First-principles data

Task: estimate the GGA-PBE result for hexagonal iron phosphide Fe2P (P-62m, no. 189).
Answer: unit-cell parameter a 5.804 Å, cell length c 3.428 Å, ρ_calc 7.107 g/cm³, mean nearest-neighbor separation 2.261 Å and mean P–neighbor distance (9 nearest neighbors) 2.346 Å
Measurements on Fe2P (P-62m) find a = 5.864, c = 3.456 Å (Fe2P type) and a density of 6.8 g/cm³ (hexagonal, 298 K).

Q: What does GGA-PBEsol give for triclinic lithium gallium aluminum germanide Li2Ga2AlGe (P1, no. 1)?
A: The unit-cell parameter a is 4.217 Å, the unit-cell parameter b is 7.409 Å, the cell length c is 7.912 Å, the ρ_calc is 3.985 g/cm³, the mean nearest-neighbor separation is 2.615 Å and the mean Ge–neighbor distance (7 nearest neighbors) is 2.655 Å.

Q: What does GGA-PBEsol give for Si substituting for N in InBNSb (P3m1) (under -1.2% of biaxial strain in the (0001) plane (on the ordered crystal's own axes), 11.1% Si)?
A: The unit-cell parameter a is 3.555 Å, the cell length c is 6.236 Å, the average distance from the dopant site to its nearest neighbor is 1.968 Å and the lattice volume change on a per-atom basis is 1.452 %.

Q: What does GGA-PBEsol give for monoclinic BaSrF2I2 (P21/m, no. 11)?
A: The unit-cell parameter a is 7.632 Å, the unit-cell parameter b is 4.559 Å, the cell length c is 11.96 Å, the ρ_calc is 4.161 g/cm³, the mean nearest-neighbor separation is 2.714 Å and the lattice angle β of the conventional cell is 97.84 degrees.

Task: estimate the PBE+D3(BJ) result for monoclinic As2Te3 (C2/m, no. 12).
Answer: unit-cell parameter a 14.08 Å, unit-cell parameter b 4.034 Å, cell length c 9.726 Å, ρ_calc 6.444 g/cm³, mean nearest-neighbor separation 2.746 Å and lattice angle β of the conventional cell 96.23 degrees
In experiments on it, a = 14.4 Å (300 K, on the paper's own axes) and the density is 6 g/cm³ (monoclinic, single crystal, 293 K).

Q: What does GGA-PBE give for a Bi-on-Zr substitution (site 1 of 2) in tetragonal hafnium zirconium oxide HfZr3O8 (I-42m, no. 121) (doped with 16.7% bismuth)?
A: The unit-cell parameter a is 5.156 Å, the cell length c is 10.68 Å, the average nearest-neighbor distance at the 4-coordinate dopant site is 2.213 Å and the lattice volume change on a per-atom basis is 3.150 %.

Task: estimate the GGA-PBE result for Se substituting for N (next to 2 Hf and 4 Ti) in Hf3TiC2N2 (P4mm) (1 in 8).
Answer: unit-cell parameter a 3.246 Å, cell length c 9.248 Å, average nearest-neighbor distance at the 6-coordinate dopant site 2.522 Å and lattice volume change on a per-atom basis 3.964 %

Task: estimate the GGA-PBE result for a sheet of Pb3Si2C3.
Answer: unit-cell parameter a 3.285 Å and vertical distance between the top and bottom atoms 11.98 Å

Q: What does r²SCAN give for N substituting for Ge (next to 3 Ge and 1 Si) in Ge7Si5 (R3) (7.14% N)?
A: The unit-cell parameter a is 6.694 Å, the cell length c is 19.03 Å, the average nearest-neighbor distance at the 4-coordinate dopant site is 2.081 Å and the lattice volume change on a per-atom basis is -4.776 %.

Q: What does PBE+D3(BJ) give for an I-on-Se substitution in CdI2-type SnSe2 (1 out of 18)?
A: The unit-cell parameter a is 3.867 Å, the cell length c is 6.033 Å, the average nearest-neighbor distance at the 3-coordinate dopant site is 3.037 Å and the lattice volume change on a per-atom basis is 2.020 %.

Q: What does r2SCAN+D3(BJ) give for an Al-on-Sn substitution (site 2 of 2) in trigonal Zr2Sn2S7Se (P3m1, no. 156) (1 out of 6)?
A: The unit-cell parameter a is 3.673 Å, the cell length c is 23.24 Å, the average nearest-neighbor distance at the 6-coordinate dopant site is 2.450 Å and the lattice volume change on a per-atom basis is -2.921 %.

Task: estimate the GGA-PBEsol result for Pt substituting for Cr in NaCrSe2 (R-3m) (14.3% Pt).
Answer: unit-cell parameter a 3.730 Å, cell length c 20.25 Å, average nearest-neighbor distance at the 6-coordinate dopant site 2.544 Å and lattice volume change on a per-atom basis 0.841 %

Task: estimate the GGA-PBEsol result for Ga4PSb3 (Amm2).
Answer: unit-cell parameter a 4.203 Å, unit-cell parameter b 8.413 Å, cell length c 11.90 Å, ρ_calc 5.328 g/cm³, mean nearest-neighbor separation 2.507 Å and mean Ga–neighbor distance (4 nearest neighbors) 2.578 Å

Q: What does r²SCAN give for a Ta-on-Sn substitution in monoclinic SnGe2O6 (C2, no. 5) (1 out of 4)?
A: The unit-cell parameter a is 9.378 Å, the unit-cell parameter b is 4.950 Å, the cell length c is 5.843 Å, the average nearest-neighbor distance at the 4-coordinate dopant site is 1.848 Å and the lattice volume change on a per-atom basis is 2.459 %.

Task: estimate the GGA-PBEsol result for B substituting for Si (site 1 of 2) in Ge3Si (P3m1) (1 in 8).
Answer: unit-cell parameter a 3.923 Å, cell length c 12.93 Å, average nearest-neighbor distance at the 4-coordinate dopant site 2.154 Å and lattice volume change on a per-atom basis -2.676 %

Task: estimate the GGA-PBEsol result for B2 CoFe.
Answer: unit-cell parameter a 2.810 Å, ρ_calc 8.594 g/cm³, mean nearest-neighbor separation 2.433 Å and shortest interatomic distance 2.433 Å
In the lab, it shows a = 2.857 Å (CsCl type) and a density of 8.2 g/cm³ (wairauite).